First-principles data

monoclinic HfO2 in P21/c, Be on Hf's site, charge -1, spin 1/2, about C1 symmetry, nucleus: O with 3 Hf at 2.05 to 2.10 Å, 2.83 Å from the atom with the most spin; HSE06 hybrid DFT (remark: this charge is never the stable one); isotropic ¹⁷O hyperfine coupling a: -3.98 MHz; axial ¹⁷O hyperfine coupling b (A∥ = a + 2b): -2.38 MHz; quadrupole coupling eQVzz/h of ¹⁷O: 0.87 MHz; field-gradient asymmetry η: 0.81; net spin on the atom (in its Voronoi cell): 0.011 electrons; net s spin on the atom (in its PAW sphere): 0.001 electrons